According to r2SCAN, VIr3In2 (space group P4/mmm) has a mean spins with what they induce (V) of 0.95 μB. According to r2SCAN, MnFeSe₂ (manganese iron selenide) (space group P-4m2, no. 115) has a mean spins with what they induce (Mn) of 4.23 μB and a mean spins with what they induce (Fe) of 3.53 μB.